bare α-quartz SiO2(0001), closed by siloxane bridges, etch step (*O)4Si + H2O(g) → (*O)3Si(OH) + *OH (H2O breaking the Si-O back bond), supercell cross-section 1.44 nm²; r2SCAN+rVV10 (remark: not checked against measurements); adsorption energy ΔE<sub>ads</sub> of the unreacted species (more negative = more strongly bound): -0.20 eV; product energy relative to the separated reactants: 1.71 eV; reaction energy at the most favourable site found (product relative to separated reactants): 1.51 eV
gas-phase formation of Al(C<sub>2</sub>H<sub>5</sub>)<sub>2</sub>Cl and SiH<sub>2</sub>ClCH<sub>2</sub>CH<sub>3</sub> from Al(C<sub>2</sub>H<sub>5</sub>)<sub>3</sub> and SiH<sub>2</sub>Cl<sub>2</sub> via ligand exchange; r2SCAN-D4//ωB97X-D3(BJ) (remark: not checked against measurements); 298 K activation enthalpy for the singlet channel measured from the separated-reactant asymptote: 37.1 kJ mol⁻¹
Zr<sub>4</sub>Al<sub>3</sub> (P6/mmm) (0001) plane, Al-terminated, no roughness or adsorbates, (1×1) surface cell; PBEsol + Boltzmann transport (remark: the same calculation in r2SCAN missed its lab check on pure metals; some states' velocities are unsure); diffuse scattering fraction 1 - p (0 for specular scattering): 0.196; (ρ<sub>film</sub> − ρ<sub>0</sub>)·t/2 for a thick film with two identical surfaces: 5.27 μΩ cm nm; 1 - p, unrelaxed (0 for a specular surface): 0.117; dρ/d(1/t) per surface in the thick-film limit for specularity parameter p = 0: 26.83 μΩ cm nm
free-standing ZrO<sub>2</sub> slab (parent phase: polar orthorhombic Pca21, orientation: (100), cation layers: 12), bulk polarization along c, pristine surfaces; r2SCAN+rVV10 (remark: not checked against measurements); average Bader charge on the cations of cation plane 1, counting inwards from the surface (mean of the two sides): 2.60 e; average Bader charge on the cations of cation plane 2, counting inwards from the surface (mean of the two sides): 2.67 e; average Bader charge on the cations of cation plane 3, counting inwards from the surface (mean of the two sides): 2.68 e; average Bader charge on the cations of cation plane 4, counting inwards from the surface (mean of the two sides): 2.68 e; average Bader charge on the cations of cation plane 5, counting inwards from the surface (mean of the two sides): 2.68 e; average Bader charge on the cations of cation plane 6, counting inwards from the surface (mean of the two sides): 2.68 e
NiAl (CsCl prototype), Σ5 (310)[001] symmetric tilt GB, Ta on Al site, 1 solute atom per 0.78 nm²; DFT-PBEsol (remark: not checked against measurements); E<sub>seg</sub>,min (from a substitutional site in bulk NiAl, negative if bound): -0.46 eV
the reaction H2* → 2 H* on Rh(111) precovered with 4.0 Cl per nm², 1.01 nm² cell; harmonic transition-state theory on optB88-vdW//rev-vdW-DF2 (remark: the same calculation in rev-vdW-DF2 missed its lab check on clean surfaces' barriers); log10(k<sub>rev</sub>/s⁻¹) at 300 °C, per site at unit coverages: 11.1; log10 γ (reaction probability per gas-phase collision with the surface, no blocking by the layer, 300 °C): -0.2
reaction Ir(acac)(CO)2(g) → Ir(s) + C2H4(g) + 1/2 C2H2(g) + 4 CO(g) + H2(g), acac: acetylacetonate; ωB97M(2) with measured sublimation enthalpies (remark: the same calculation in ωB97M-V missed its lab check); change in enthalpy on reaction, ΔH, at 298 K: 4.75 eV
exit-channel complex of the gas-phase Nb(CH<sub>3</sub>O)<sub>5</sub> + Si<sub>2</sub>H<sub>6</sub> → Nb(CH<sub>3</sub>O)<sub>4</sub>(SiH<sub>3</sub>) + SiH<sub>3</sub>OCH<sub>3</sub> silylation, spin multiplicity 1; PBE0-D3(BJ)//ωB97X-D3(BJ) (remark: not checked against measurements); 298 K enthalpy referenced to the isolated reactants: -6.4 kJ mol⁻¹
dissociation of adsorbed SiH<sub>3</sub>Cl into adsorbed SiH<sub>3</sub> and Cl on the Co/Si-terminated CoSi(100) surface; rev-vdW-DF2 (remark: it probably has a faster way to split); r(Si···Cl) of the scissile bond in the transition structure: 2.86 Å; imaginary frequency of the transition state (magnitude, rigid slab): 31 cm^-1; net atomic Bader charges summed over the adsorbate in the transition state: -0.39 e; ΔE<sub>ZPE</sub>‡ for the forward reaction: -0.02 eV
aqueous cleavage of the Ge-Ge bond of GeH2(GeH3)-GeH3 (a cluster model of germanium) by two HF, adduct-free direct pathway, 1 M etchant as a preformed complex, 3 added explicit waters; PBE0-D3(BJ)/SMD//B3LYP-D4 (remark: this method missed its lab check); ΔG(separated reactants → reactant complex) at 25 °C: 30.6 kJ mol⁻¹; relative free energy of the TS (Ge-F formation, Ge-Ge cleavage and 5 H transfers, separated reactants = 0, 25 °C): 166.8 kJ mol⁻¹; relative Gibbs energy of the post-reaction complex (25 °C, separated reactants as zero): 51.5 kJ mol⁻¹
CH<sub>3</sub>C(ads) on HfSi(210) (Si-term., b < c < a); rev-vdW-DF2 (remark: this method missed its lab check); formation energy referenced to gas-phase CH<sub>4</sub> and H<sub>2</sub>: 1.63 eV
0.25 ML O(hcp)/Ru(0001) in the (2×2) phase, reaction Ti(NMe2)4 → Ti(NMe2)3* + NMe2* (dissociative adsorption), periodic surface cell, 1.01 nm²; rev-vdW-DF2//r2SCAN+rVV10 (remark: not checked against measurements); reaction energy relative to the separated reactants, product at the best site found: -2.87 eV
PbO<sub>2</sub>⁻(g) → PbO⁻(g) + O(g); ωB97M-V//ωB97X-D3(BJ) (remark: not checked against measurements); energy of dissociation at 0 K: 3.15 eV
Ba2Mg3Si4 in C2/m, r2SCAN structure, axes b < a < c; r2SCAN+SOC; ρ·λ (constant-MFP model, with ρ taken as 3/Tr σ): 88.0 ×10⁻¹⁶ Ω m²
gas-phase dissociation SnMe3(OH)⁻ → SnMe2(OH) + CH3⁻; ωB97M-V//ωB97X-D3(BJ) (remark: not checked against measurements; the ion is at best metastable); energy of dissociation at 0 K: 2.47 eV
the reaction CHCHO* + O* → CHCO* + OH* on W(110); rev-vdW-DF2 (remark: not checked against measurements); energy change of the surface reaction, each species adsorbed on its own: 0.71 eV
4H-SiC in P63mc, H on C's site, on the 2a site with 4 Si neighbours at a mean 1.89 Å, with the pure elements as reservoirs; r2SCAN with HSE06 band edges (remark: not checked against measurements); ΔH<sub>f</sub> (E<sub>F</sub> = E<sub>VBM</sub> + E<sub>g</sub>/2): 4.44 eV; defect charge state q (E<sub>F</sub> at midgap): 1 e
amorphous Al<sub>2</sub>O<sub>3</sub> with 7.2 OH per 100 Å² of surface, reaction O-H* + Ru(tmm)(CO)3 → O-Ru(CO)3(tmm·H)* (Ru(tmm)(CO)3 = tricarbonyl(trimethylenemethane)ruthenium) at a full inhibitor layer of aniline (bound by aniline + OH* → C6H6N* + H2O; 4.5 per nm²), less one molecule per cell,, simulation cell cross-section 1.11 nm²; optB88-vdW//r2SCAN+rVV10 (remark: not checked against measurements; a surface atom is drawn up, over an unknown barrier; from a constrained structure, not a true saddle; one patch of a glass that a learned potential made; the slab has a lower form); transition-state energy relative to the separated reactants: 3.01 eV; transition-state energy relative to the adsorbed state: 3.68 eV; change in transition-state energy due to the inhibitor (inhibited − uninhibited, most favorable site on each): 2.62 eV
a-Si<sub>3</sub>N<sub>4</sub> with an areal density of 4.3 per nm² for NH<sub>2</sub> and 4.3 per nm² for NH, (1-ethyl-1,4-cyclohexadiene)(ethylbenzene)ruthenium adsorbed, simulation cell cross-section 1.16 nm²; transition-state theory on optB88-vdW//r2SCAN+rVV10 (remark: not checked against measurements; crowded by its periodic images; one patch of a glass that a learned potential made; the slab has a lower form); Arrhenius parameter E<sub>a</sub> of molecular desorption at 250 °C: 1.06 eV; log10 of the rate coefficient for molecular desorption in s⁻¹ at 150 °C: 5.5; log10 of the rate coefficient for molecular desorption in s⁻¹ at 250 °C: 7.9; log10 of the rate coefficient for molecular desorption in s⁻¹ at 350 °C: 9.5; log10 of the rate coefficient for molecular desorption in s⁻¹ at 450 °C: 10.7
the gas-phase dissociation RuEt(CO)⁺ (rearranged) → RuEt⁺ (rearranged) + CO; ωB97M-V//ωB97X-D3(BJ) (remark: not checked against measurements; unsure, as CCSD(T) disagrees; a ground state's spin is unsure); energy of dissociation at 0 K: 1.77 eV
lone Ru atom on unsupported monolayer 1H-MoS<sub>2</sub> with one S vacancy on the upper face, under 6% in-plane biaxial tension; r2SCAN+rVV10 (remark: not checked against measurements; assumes that the spin changes freely; leaving the opening costs more); out-of-plane diffusion barrier across the sheet from the top side, from the landing site: 1.08 eV; ΔE‡ for upward passage through the sheet, relative to the landing site on the lower face: 1.08 eV
Y-doped layered hexagonal GaN (4.17% of cation sites, layers held flat), σ = 0, single SQS configuration, Ga<sub>46</sub>Y<sub>2</sub>N<sub>48</sub>; HSE06 on r2SCAN+rVV10 geometries (remark: not checked against measurements); VBM position with the wurtzite VBM as zero, anion-aligned: 0.58 eV; conduction band minimum relative to that of the wurtzite phase, anion-aligned: -0.04 eV
amorphous InGaZnO4 of low density (4.75 g/cm³), 15 O atoms (those within 4 Å of the defect) at an O vacancy holding two H (charge 0; as two H on metals; the missing O was bonded to 1 In and 3 Zn; nearest metals Zn at 1.9 Å, In at 2.0 Å, Zn at 2.1 Å, Zn at 2.9 Å and Zn at 3.1 Å); DFT-r2SCAN (remark: not checked against measurements; a learned potential made the glass); site-averaged initial-state O 1s CLBE shift relative to the same sites without the defect: -0.06 eV
H<sub>3</sub>PO<sub>4</sub>-mediated Si–O bond scission in the SiO<sub>2</sub> model cluster Si(OSiH<sub>3</sub>)F<sub>2</sub>-OSiH<sub>3</sub> in water, microsolvated by 3 extra waters, 1 mol/L etchant, associative route; ωB97M-V/C-PCM//B3LYP-D4 (remark: this method missed its lab check); maximum Gibbs energy rise from the reactants or any minimum to a later transition state at 25 °C: 61.4 kJ mol⁻¹; log10 of the pseudo-first-order Eyring rate constant per bond in s⁻¹ at 25 °C and 1 mol/L etchant: 2.0